First-principles data

Task: estimate the r2SCAN+rVV10 result for C12H16N2O [P-1].
Answer: field gradient Vzz (O) -15.5 ×10²¹ V/m², field gradient's asymmetry (O) 0.19, quadrupole coupling size (O) 9.59 MHz and highest NQR line (O) 2.86 MHz

Task: estimate the r2SCAN+U result for Ba2CaCu2HgO6 [P4/mmm].
Answer: energy above hull 2 meV/atom, density 6.39 g/cm³ and formation energy with spin-orbit coupling -1.952 eV/atom